DFT-LDA run on ordered MoReS2.5Te0.5Se [Pm] finished: average DOS within approximately ±0.4 eV of the Fermi level = 0.447 states/eV per atom
DFT (PBEsol) run on Ta5Ga3 [I4/mcm] finished: average DOS within approximately ±0.4 eV of the Fermi level = 0.594 states/eV per atom
HSE06 hybrid DFT run on VTi2Si3C6 [P3m1], -2% [11-20] uniaxial strain finished: average DOS within approximately ±0.4 eV of the Fermi level = 0.178 states/eV per atom
r2SCAN meta-GGA run on BaAgNiAl5 [C2/m], -0.75% [010] uniaxial strain finished: average DOS within approximately ±0.4 eV of the Fermi level = 0.301 states/eV per atom, strain energy = 0.398 meV atom⁻¹, applied uniaxial stress (σ > 0 for tension) = -0.873 GPa
rev-vdW-DF2 run on NbWTi2Te8 [Pmm2] finished: average DOS within approximately ±0.4 eV of the Fermi level = 0.627 states/eV per atom
HSE06 hybrid DFT run on Co4AsP3Te4 [Cm] finished: average DOS within approximately ±0.4 eV of the Fermi level = 0.108 states/eV per atom
DFT (PBEsol) run on NbMoS4 [P-3m1] finished: average DOS within approximately ±0.4 eV of the Fermi level = 0.369 states/eV per atom
v2-sregTM run on ordered Hf0.75Ti0.25RhAs [Pm] (remark: doubtful: the average over energy may be far from the value at the Fermi level itself, and can even change the other way) finished: average DOS within approximately ±0.4 eV of the Fermi level = 0.306 states/eV per atom